Q: What does isotropic Eliashberg theory in PBEsol give for ThRhGe<sub>3</sub> [I4mm, #107]?
A: The superconducting temperature by isotropic Eliashberg theory is 0.0 K.